1. orthorhombic Pd<sub>5</sub>Ag (space group Cmmm), (0 1 0) slab, thickness t = 5.9 Å: rev-vdW-DF2 (remark: doubtful) work function Φ 5.17 eV
2. NaSnBr3, Cl substituting for Br (next to 3 Na and 3 Sn) in a sheet, 1 in 12: PET-MAD-S 1.6 (machine-learned potential) energy of substitution -0.25 eV
3. monoclinic Ta<sub>2</sub>WS<sub>5</sub>Se (space group Cm): r2SCAN+D3(BJ) cell length a 5.715 Å, unit-cell parameter b 9.874 Å, lattice constant c 6.433 Å, ρ<sub>calc</sub> 7.516 g/cc, nearest-neighbor distance averaged over all atoms 2.438 Å, lattice parameter β (conventional cell) 107.1 degrees
4. Cu6As2PS7 (space group Cc), middle pair: DFT-PBEsol density of states within about 0.4 eV of the Fermi energy 0.337 states/eV per atom, defect–defect interaction energy (negative if attractive) 0.014 eV
5. tetragonal Mg<sub>3</sub>Ru (space group I4/mmm), (1 0 0) slab, thickness t = 6.1 Å: DFT-HSE06 (remark: doubtful: the cell's symmetry or starting geometry may have kept it from a lower structure) work function Φ 3.67 eV
6. Co4Pt3Pd2Ni (space group P4/mmm), (110) surface, 7.5 Å film: DFT-r2SCAN magnetization M 1.12 μB/atom
7. monoclinic HfMnO<sub>4</sub> (space group P2/c), neutral Mn vacancy (V<sub>Mn</sub>), vs. pure elements, 24 atoms/cell: DFT-r2SCAN (remark: not the ground state; doubtful) E<sub>form</sub> 10.93 eV
8. TiAl3-type Pd3In (space group I4/mmm), Zr substituting for In, 1 in 8: DFT (LDA) density of states within about 0.4 eV of the Fermi energy 0.483 states/eV per atom